DFT results

Within r²SCAN, an In atom (bonded to 6 O; 3.96 Å from the defect) at interstitial H (charge -1; as H on metal; nearest metals In at 1.8 Å, Zn at 2.2 Å, In at 2.8 Å, In at 3.2 Å and In at 3.2 Å) in amorphous mixed oxide of indium, gallium and zinc in the atomic proportions 10:1:1 (remark: not checked against measurements; a learned potential made the glass; usually not the lowest form at this charge; includes a lasting rearrangement of the glass; without the cell's charged background, about 0.2 eV higher per unit of positive charge; with the core hole its sign may differ) is found to have a ΔE_B(In 1s, initial state) with respect to the pristine-film In average of 0.83 eV and an initial-state In 1s core-level binding energy shift relative to the same atom in the defect-free structure of 0.12 eV.